Computed values

N₂SSbTi₄(11-20) slab in P-6m2, t_film = 6.4 Å; DFT (r2SCAN); work function: 3.8 eV
Au₄GaHf in Cmmm; DFT (r2SCAN); volume: 18 Å³ per atom
Cu2SiSe2S in Cmc21; PET-OMAD-S (machine-learned potential); bulk modulus: 77 GPa
Ni₂Sn(10-10) slab in P6₃/mmc, t_film = 11.0 Å; SOGGA (remark: doubtful: it includes the strain energy of another functional's geometry); surface energy: 1.9 J/m²